- Zr3Al3C5 (P6_3/mmc, hexagonal), uniaxial strain ε = +3% along [0001]: PW91 electronic DOS in a window of about ±0.4 eV centered on the Fermi energy 0.095 states/eV per atom